Calculated properties

When Co2CdGe2 (P-3m1, #164) is calculated with RPA@r2SCAN, the heat of formation is 0.1 eV atom⁻¹.